Calculated properties

1. InP with a dopant density of 1 × 10¹⁶ cm⁻³ over a thickness of 0.8 µm: VASP (PBE) V_BD 30.1 V, log₁₀ tunnelling current density at breakdown 2.06 A/cm², electron drift velocity at breakdown 0.613 10⁷ cm/s, field at which the hole ionization coefficient β equals 10⁴ cm⁻¹ 0.300 MV/cm
2. 2e15 cm-3 doped 2H-GaN of thickness 10 µm: VASP (mBJ) V_BD 2150 V, electron drift velocity at breakdown 0.981 10⁷ cm/s